Task: estimate the PBEsol on r2SCAN geometries result for one impact of a neutral 5 eV F atom on clean Si(100) (p(2×2), buckled dimers) (incident along the normal, on a line that passes 1.79 Å from Si at the top and 0.84 Å from Si 1.4 Å below the top, slab at 0 K) (remark: not checked against measurements; one trajectory, not a mean).
Answer: lasting energy change (of the relaxed slab holding the F and whatever left it, at rest, over the untouched slab and the free projectile) -1.73 eV